First-principles data

We ran binary-encounter-Bethe (BEB) theory on Hartree-Fock orbitals with an ωB97M-V threshold on gaseous ScCl3(OMe2) (name: trichloro(dimethyl ether)scandium) (remark: not checked against measurements; Hartree-Fock's electronic state may differ from DFT's) and found that its electron-impact ionization rate coefficient (Maxwellian electrons, kT = 2 eV) is 2.9e-16 m³/s, its electron-impact ionization rate coefficient (Maxwellian electrons, kT = 3 eV) is 2.9e-15 m³/s, its electron-impact ionization rate coefficient (Maxwellian electrons, kT = 5 eV) is 2.2e-14 m³/s and its electron-impact ionization rate coefficient (Maxwellian electrons, kT = 10 eV) is 1.2e-13 m³/s.
We ran binary-encounter-Bethe (BEB) theory on Hartree-Fock orbitals with an ωB97M-V threshold on gaseous NiFCl (name: chlorofluoronickel) (remark: not checked against measurements; Hartree-Fock's electronic state may differ from DFT's) and found that its electron-impact ionization rate coefficient (Maxwellian electrons, kT = 2 eV) is 7.2e-17 m³/s, its electron-impact ionization rate coefficient (Maxwellian electrons, kT = 3 eV) is 7.9e-16 m³/s, its electron-impact ionization rate coefficient (Maxwellian electrons, kT = 5 eV) is 6.4e-15 m³/s and its electron-impact ionization rate coefficient (Maxwellian electrons, kT = 10 eV) is 3.8e-14 m³/s.
We ran binary-encounter-Bethe (BEB) theory on Hartree-Fock orbitals with an ωB97M-V threshold on gaseous GaMe(iBu) (name: isobutyl(methyl)gallium) (remark: not checked against measurements) and found that its electron-impact ionization rate coefficient (Maxwellian electrons, kT = 2 eV) is 8.8e-16 m³/s, its electron-impact ionization rate coefficient (Maxwellian electrons, kT = 3 eV) is 4.9e-15 m³/s, its electron-impact ionization rate coefficient (Maxwellian electrons, kT = 5 eV) is 2.6e-14 m³/s and its electron-impact ionization rate coefficient (Maxwellian electrons, kT = 10 eV) is 1.2e-13 m³/s.
We ran binary-encounter-Bethe (BEB) theory on Hartree-Fock orbitals with an ωB97M-V threshold on gaseous Si(vinyl)3 (name: trivinylsilicon) (remark: not checked against measurements) and found that its electron-impact ionization rate coefficient (Maxwellian electrons, kT = 2 eV) is 1.1e-15 m³/s, its electron-impact ionization rate coefficient (Maxwellian electrons, kT = 3 eV) is 6e-15 m³/s, its electron-impact ionization rate coefficient (Maxwellian electrons, kT = 5 eV) is 3e-14 m³/s and its electron-impact ionization rate coefficient (Maxwellian electrons, kT = 10 eV) is 1.4e-13 m³/s.
We ran binary-encounter-Bethe (BEB) theory on Hartree-Fock orbitals with an ωB97M-V threshold on gaseous furan (remark: not checked against measurements) and found that its electron-impact ionization rate coefficient (Maxwellian electrons, kT = 2 eV) is 3.1e-16 m³/s, its electron-impact ionization rate coefficient (Maxwellian electrons, kT = 3 eV) is 2.1e-15 m³/s, its electron-impact ionization rate coefficient (Maxwellian electrons, kT = 5 eV) is 1.2e-14 m³/s and its electron-impact ionization rate coefficient (Maxwellian electrons, kT = 10 eV) is 6.2e-14 m³/s.
When gaseous AsMe2(NCO) (name: (isocyanato)dimethylarsine) is calculated with binary-encounter-Bethe (BEB) theory on Hartree-Fock orbitals with an ωB97M-V threshold (remark: not checked against measurements), the electron-impact ionization rate coefficient (Maxwellian electrons, kT = 2 eV) is 3.2e-16 m³/s, the electron-impact ionization rate coefficient (Maxwellian electrons, kT = 3 eV) is 2.4e-15 m³/s, the electron-impact ionization rate coefficient (Maxwellian electrons, kT = 5 eV) is 1.6e-14 m³/s and the electron-impact ionization rate coefficient (Maxwellian electrons, kT = 10 eV) is 8.5e-14 m³/s.
When gaseous SnMe3(NHMe) (name: trimethyl(methylamido)tin) is calculated with binary-encounter-Bethe (BEB) theory on Hartree-Fock orbitals with an ωB97M-V threshold (remark: not checked against measurements), the electron-impact ionization rate coefficient (Maxwellian electrons, kT = 2 eV) is 5.8e-16 m³/s, the electron-impact ionization rate coefficient (Maxwellian electrons, kT = 3 eV) is 4.1e-15 m³/s, the electron-impact ionization rate coefficient (Maxwellian electrons, kT = 5 eV) is 2.5e-14 m³/s and the electron-impact ionization rate coefficient (Maxwellian electrons, kT = 10 eV) is 1.3e-13 m³/s.
When gaseous WCl3Br2 (name: dibromotrichlorotungsten) is calculated with binary-encounter-Bethe (BEB) theory on Hartree-Fock orbitals with an ωB97M-V threshold (remark: not checked against measurements; its ionization threshold is unsure; Hartree-Fock's electronic state may differ from DFT's), the electron-impact ionization rate coefficient (Maxwellian electrons, kT = 2 eV) is 3.9e-16 m³/s, the electron-impact ionization rate coefficient (Maxwellian electrons, kT = 3 eV) is 3.6e-15 m³/s, the electron-impact ionization rate coefficient (Maxwellian electrons, kT = 5 eV) is 2.6e-14 m³/s and the electron-impact ionization rate coefficient (Maxwellian electrons, kT = 10 eV) is 1.4e-13 m³/s.
When gaseous RhH(PF3) (name: hydrido(trifluorophosphine)rhodium) is calculated with binary-encounter-Bethe (BEB) theory on Hartree-Fock orbitals with an ωB97M-V threshold (remark: not checked against measurements; Hartree-Fock's electronic state may differ from DFT's), the electron-impact ionization rate coefficient (Maxwellian electrons, kT = 2 eV) is 3.8e-16 m³/s, the electron-impact ionization rate coefficient (Maxwellian electrons, kT = 3 eV) is 2.5e-15 m³/s, the electron-impact ionization rate coefficient (Maxwellian electrons, kT = 5 eV) is 1.5e-14 m³/s and the electron-impact ionization rate coefficient (Maxwellian electrons, kT = 10 eV) is 7.2e-14 m³/s.
We ran binary-encounter-Bethe (BEB) theory on Hartree-Fock orbitals with an ωB97M-V threshold on gaseous SnH(OH)3 (name: hydridotrihydroxotin) (remark: not checked against measurements) and found that its electron-impact ionization rate coefficient (Maxwellian electrons, kT = 2 eV) is 7.7e-17 m³/s, its electron-impact ionization rate coefficient (Maxwellian electrons, kT = 3 eV) is 8.9e-16 m³/s, its electron-impact ionization rate coefficient (Maxwellian electrons, kT = 5 eV) is 7.6e-15 m³/s and its electron-impact ionization rate coefficient (Maxwellian electrons, kT = 10 eV) is 4.9e-14 m³/s.
We ran binary-encounter-Bethe (BEB) theory on Hartree-Fock orbitals with an ωB97M-V threshold on gaseous Al(C5Me5)Me (name: methyl(pentamethylcyclopentadienyl)aluminium) (remark: not checked against measurements) and found that its electron-impact ionization rate coefficient (Maxwellian electrons, kT = 2 eV) is 2.8e-15 m³/s, its electron-impact ionization rate coefficient (Maxwellian electrons, kT = 3 eV) is 1.2e-14 m³/s, its electron-impact ionization rate coefficient (Maxwellian electrons, kT = 5 eV) is 5.4e-14 m³/s and its electron-impact ionization rate coefficient (Maxwellian electrons, kT = 10 eV) is 2.3e-13 m³/s.
We ran binary-encounter-Bethe (BEB) theory on Hartree-Fock orbitals with an ωB97M-V threshold on gaseous SeO3 (name: selenium trioxide) (remark: not checked against measurements) and found that its electron-impact ionization rate coefficient (Maxwellian electrons, kT = 2 eV) is 4e-17 m³/s, its electron-impact ionization rate coefficient (Maxwellian electrons, kT = 3 eV) is 5.1e-16 m³/s, its electron-impact ionization rate coefficient (Maxwellian electrons, kT = 5 eV) is 4.8e-15 m³/s and its electron-impact ionization rate coefficient (Maxwellian electrons, kT = 10 eV) is 3.3e-14 m³/s.
We ran binary-encounter-Bethe (BEB) theory on Hartree-Fock orbitals with an ωB97M-V threshold on gaseous PhCHO (name: benzaldehyde) (remark: not checked against measurements) and found that its electron-impact ionization rate coefficient (Maxwellian electrons, kT = 2 eV) is 3.7e-16 m³/s, its electron-impact ionization rate coefficient (Maxwellian electrons, kT = 3 eV) is 2.8e-15 m³/s, its electron-impact ionization rate coefficient (Maxwellian electrons, kT = 5 eV) is 1.8e-14 m³/s and its electron-impact ionization rate coefficient (Maxwellian electrons, kT = 10 eV) is 9.6e-14 m³/s.
We ran binary-encounter-Bethe (BEB) theory on Hartree-Fock orbitals with an ωB97M-V threshold on gaseous Nb(OEt) (name: ethoxoniobium) (remark: not checked against measurements; Hartree-Fock's electronic state may differ from DFT's) and found that its electron-impact ionization rate coefficient (Maxwellian electrons, kT = 2 eV) is 1.6e-15 m³/s, its electron-impact ionization rate coefficient (Maxwellian electrons, kT = 3 eV) is 7.1e-15 m³/s, its electron-impact ionization rate coefficient (Maxwellian electrons, kT = 5 eV) is 2.9e-14 m³/s and its electron-impact ionization rate coefficient (Maxwellian electrons, kT = 10 eV) is 1.1e-13 m³/s.
When gaseous MoF2(OH) (name: difluoro(hydroxo)molybdenum) is calculated with binary-encounter-Bethe (BEB) theory on Hartree-Fock orbitals with an ωB97M-V threshold (remark: not checked against measurements; Hartree-Fock's electronic state may differ from DFT's), the electron-impact ionization rate coefficient (Maxwellian electrons, kT = 2 eV) is 1e-16 m³/s, the electron-impact ionization rate coefficient (Maxwellian electrons, kT = 3 eV) is 8.6e-16 m³/s, the electron-impact ionization rate coefficient (Maxwellian electrons, kT = 5 eV) is 6.4e-15 m³/s and the electron-impact ionization rate coefficient (Maxwellian electrons, kT = 10 eV) is 3.9e-14 m³/s.
We ran binary-encounter-Bethe (BEB) theory on Hartree-Fock orbitals with an ωB97M-V threshold on gaseous GaMe2Cl (name: chlorodimethylgallium) (remark: not checked against measurements) and found that its electron-impact ionization rate coefficient (Maxwellian electrons, kT = 2 eV) is 2.3e-16 m³/s, its electron-impact ionization rate coefficient (Maxwellian electrons, kT = 3 eV) is 2.1e-15 m³/s, its electron-impact ionization rate coefficient (Maxwellian electrons, kT = 5 eV) is 1.5e-14 m³/s and its electron-impact ionization rate coefficient (Maxwellian electrons, kT = 10 eV) is 8.1e-14 m³/s.
We ran binary-encounter-Bethe (BEB) theory on Hartree-Fock orbitals with an ωB97M-V threshold on gaseous TeOF (name: fluorooxotellurium) (remark: not checked against measurements) and found that its electron-impact ionization rate coefficient (Maxwellian electrons, kT = 2 eV) is 1.5e-16 m³/s, its electron-impact ionization rate coefficient (Maxwellian electrons, kT = 3 eV) is 1.2e-15 m³/s, its electron-impact ionization rate coefficient (Maxwellian electrons, kT = 5 eV) is 7.4e-15 m³/s and its electron-impact ionization rate coefficient (Maxwellian electrons, kT = 10 eV) is 3.9e-14 m³/s.
When gaseous GaMe2(SMe) (name: (methanethiolato)dimethylgallium) is calculated with binary-encounter-Bethe (BEB) theory on Hartree-Fock orbitals with an ωB97M-V threshold (remark: not checked against measurements), the electron-impact ionization rate coefficient (Maxwellian electrons, kT = 2 eV) is 5.6e-16 m³/s, the electron-impact ionization rate coefficient (Maxwellian electrons, kT = 3 eV) is 4e-15 m³/s, the electron-impact ionization rate coefficient (Maxwellian electrons, kT = 5 eV) is 2.4e-14 m³/s and the electron-impact ionization rate coefficient (Maxwellian electrons, kT = 10 eV) is 1.2e-13 m³/s.
We ran binary-encounter-Bethe (BEB) theory on Hartree-Fock orbitals with an ωB97M-V threshold on gaseous TiF3(NH3) (name: amminetrifluorotitanium) (remark: not checked against measurements; Hartree-Fock's electronic state may differ from DFT's) and found that its electron-impact ionization rate coefficient (Maxwellian electrons, kT = 2 eV) is 1e-16 m³/s, its electron-impact ionization rate coefficient (Maxwellian electrons, kT = 3 eV) is 7.3e-16 m³/s, its electron-impact ionization rate coefficient (Maxwellian electrons, kT = 5 eV) is 5.6e-15 m³/s and its electron-impact ionization rate coefficient (Maxwellian electrons, kT = 10 eV) is 3.9e-14 m³/s.
When gaseous BMe(NH2)2 (name: diamino(methyl)borane) is calculated with binary-encounter-Bethe (BEB) theory on Hartree-Fock orbitals with an ωB97M-V threshold (remark: not checked against measurements), the electron-impact ionization rate coefficient (Maxwellian electrons, kT = 2 eV) is 2.3e-16 m³/s, the electron-impact ionization rate coefficient (Maxwellian electrons, kT = 3 eV) is 1.8e-15 m³/s, the electron-impact ionization rate coefficient (Maxwellian electrons, kT = 5 eV) is 1.2e-14 m³/s and the electron-impact ionization rate coefficient (Maxwellian electrons, kT = 10 eV) is 6.4e-14 m³/s.
When gaseous ZrCl(OMe) (name: chloro(methoxo)zirconium) is calculated with binary-encounter-Bethe (BEB) theory on Hartree-Fock orbitals with an ωB97M-V threshold (remark: not checked against measurements; its ionization threshold is unsure; Hartree-Fock's electronic state may differ from DFT's; a ground state's spin is unsure), the electron-impact ionization rate coefficient (Maxwellian electrons, kT = 2 eV) is 1.1e-15 m³/s, the electron-impact ionization rate coefficient (Maxwellian electrons, kT = 3 eV) is 5.2e-15 m³/s, the electron-impact ionization rate coefficient (Maxwellian electrons, kT = 5 eV) is 2.4e-14 m³/s and the electron-impact ionization rate coefficient (Maxwellian electrons, kT = 10 eV) is 1e-13 m³/s.
When gaseous CaI (name: calcium monoiodide) is calculated with binary-encounter-Bethe (BEB) theory on Hartree-Fock orbitals with an ωB97M-V threshold (remark: not checked against measurements), the electron-impact ionization rate coefficient (Maxwellian electrons, kT = 2 eV) is 3.2e-15 m³/s, the electron-impact ionization rate coefficient (Maxwellian electrons, kT = 3 eV) is 1.3e-14 m³/s, the electron-impact ionization rate coefficient (Maxwellian electrons, kT = 5 eV) is 4.5e-14 m³/s and the electron-impact ionization rate coefficient (Maxwellian electrons, kT = 10 eV) is 1.4e-13 m³/s.
When gaseous BMe2(OMe) (name: methoxydimethylborane) is calculated with binary-encounter-Bethe (BEB) theory on Hartree-Fock orbitals with an ωB97M-V threshold (remark: not checked against measurements), the electron-impact ionization rate coefficient (Maxwellian electrons, kT = 2 eV) is 1.4e-16 m³/s, the electron-impact ionization rate coefficient (Maxwellian electrons, kT = 3 eV) is 1.5e-15 m³/s, the electron-impact ionization rate coefficient (Maxwellian electrons, kT = 5 eV) is 1.2e-14 m³/s and the electron-impact ionization rate coefficient (Maxwellian electrons, kT = 10 eV) is 7.1e-14 m³/s.
When gaseous GeHF3 (name: trifluorogermane) is calculated with binary-encounter-Bethe (BEB) theory on Hartree-Fock orbitals with an ωB97M-V threshold (remark: not checked against measurements), the electron-impact ionization rate coefficient (Maxwellian electrons, kT = 2 eV) is 9.9e-18 m³/s, the electron-impact ionization rate coefficient (Maxwellian electrons, kT = 3 eV) is 1.8e-16 m³/s, the electron-impact ionization rate coefficient (Maxwellian electrons, kT = 5 eV) is 2.4e-15 m³/s and the electron-impact ionization rate coefficient (Maxwellian electrons, kT = 10 eV) is 2.1e-14 m³/s.
We ran binary-encounter-Bethe (BEB) theory on Hartree-Fock orbitals with an ωB97M-V threshold on gaseous MnH(CO)3 (name: tricarbonylhydridomanganese) (remark: not checked against measurements; Hartree-Fock's electronic state may differ from DFT's; a ground state's spin is unsure) and found that its electron-impact ionization rate coefficient (Maxwellian electrons, kT = 2 eV) is 3.5e-16 m³/s, its electron-impact ionization rate coefficient (Maxwellian electrons, kT = 3 eV) is 2.1e-15 m³/s, its electron-impact ionization rate coefficient (Maxwellian electrons, kT = 5 eV) is 1.2e-14 m³/s and its electron-impact ionization rate coefficient (Maxwellian electrons, kT = 10 eV) is 6.3e-14 m³/s.
We ran binary-encounter-Bethe (BEB) theory on Hartree-Fock orbitals with an ωB97M-V threshold on gaseous SbH2(SiMe3) (name: dihydrido(trimethylsilyl)antimony) (remark: not checked against measurements) and found that its electron-impact ionization rate coefficient (Maxwellian electrons, kT = 2 eV) is 7.5e-16 m³/s, its electron-impact ionization rate coefficient (Maxwellian electrons, kT = 3 eV) is 5.1e-15 m³/s, its electron-impact ionization rate coefficient (Maxwellian electrons, kT = 5 eV) is 2.9e-14 m³/s and its electron-impact ionization rate coefficient (Maxwellian electrons, kT = 10 eV) is 1.4e-13 m³/s.
When gaseous NClBr (name: bromochloronitrogen) is calculated with binary-encounter-Bethe (BEB) theory on Hartree-Fock orbitals with an ωB97M-V threshold (remark: not checked against measurements), the electron-impact ionization rate coefficient (Maxwellian electrons, kT = 2 eV) is 2.1e-16 m³/s, the electron-impact ionization rate coefficient (Maxwellian electrons, kT = 3 eV) is 1.8e-15 m³/s, the electron-impact ionization rate coefficient (Maxwellian electrons, kT = 5 eV) is 1.2e-14 m³/s and the electron-impact ionization rate coefficient (Maxwellian electrons, kT = 10 eV) is 6e-14 m³/s.
We ran binary-encounter-Bethe (BEB) theory on Hartree-Fock orbitals with an ωB97M-V threshold on gaseous FeBr2(CO)2 (name: dibromodicarbonyliron) (remark: not checked against measurements; Hartree-Fock's electronic state may differ from DFT's) and found that its electron-impact ionization rate coefficient (Maxwellian electrons, kT = 2 eV) is 4.8e-16 m³/s, its electron-impact ionization rate coefficient (Maxwellian electrons, kT = 3 eV) is 3.8e-15 m³/s, its electron-impact ionization rate coefficient (Maxwellian electrons, kT = 5 eV) is 2.3e-14 m³/s and its electron-impact ionization rate coefficient (Maxwellian electrons, kT = 10 eV) is 1.1e-13 m³/s.
We ran binary-encounter-Bethe (BEB) theory on Hartree-Fock orbitals with an ωB97M-V threshold on gaseous Ru(PhEt)(C4H6) (name: (butadiene)(ethylbenzene)ruthenium) (remark: not checked against measurements; Hartree-Fock's electronic state may differ from DFT's) and found that its electron-impact ionization rate coefficient (Maxwellian electrons, kT = 2 eV) is 1.8e-15 m³/s, its electron-impact ionization rate coefficient (Maxwellian electrons, kT = 3 eV) is 1e-14 m³/s, its electron-impact ionization rate coefficient (Maxwellian electrons, kT = 5 eV) is 5.3e-14 m³/s and its electron-impact ionization rate coefficient (Maxwellian electrons, kT = 10 eV) is 2.4e-13 m³/s.
We ran binary-encounter-Bethe (BEB) theory on Hartree-Fock orbitals with an ωB97M-V threshold on gaseous BCl2Br (name: bromodichloroborane) (remark: not checked against measurements) and found that its electron-impact ionization rate coefficient (Maxwellian electrons, kT = 2 eV) is 1.8e-16 m³/s, its electron-impact ionization rate coefficient (Maxwellian electrons, kT = 3 eV) is 1.8e-15 m³/s, its electron-impact ionization rate coefficient (Maxwellian electrons, kT = 5 eV) is 1.4e-14 m³/s and its electron-impact ionization rate coefficient (Maxwellian electrons, kT = 10 eV) is 7.7e-14 m³/s.
We ran binary-encounter-Bethe (BEB) theory on Hartree-Fock orbitals with an ωB97M-V threshold on gaseous AgMe (name: methylsilver) (remark: not checked against measurements; Hartree-Fock's electronic state may differ from DFT's) and found that its electron-impact ionization rate coefficient (Maxwellian electrons, kT = 2 eV) is 4e-16 m³/s, its electron-impact ionization rate coefficient (Maxwellian electrons, kT = 3 eV) is 2.5e-15 m³/s, its electron-impact ionization rate coefficient (Maxwellian electrons, kT = 5 eV) is 1.3e-14 m³/s and its electron-impact ionization rate coefficient (Maxwellian electrons, kT = 10 eV) is 6.2e-14 m³/s.
When gaseous SiCp (name: (cyclopentadienyl)silicon) is calculated with binary-encounter-Bethe (BEB) theory on Hartree-Fock orbitals with an ωB97M-V threshold (remark: not checked against measurements), the electron-impact ionization rate coefficient (Maxwellian electrons, kT = 2 eV) is 2.1e-15 m³/s, the electron-impact ionization rate coefficient (Maxwellian electrons, kT = 3 eV) is 8.8e-15 m³/s, the electron-impact ionization rate coefficient (Maxwellian electrons, kT = 5 eV) is 3.5e-14 m³/s and the electron-impact ionization rate coefficient (Maxwellian electrons, kT = 10 eV) is 1.3e-13 m³/s.